Calculations on the platinum palladium telluride Pt₅PdTe₁₂ (#12) with r2SCAN+D3(BJ) yield a density of states within about 0.4 eV of the Fermi level of 0.340 states/eV per atom.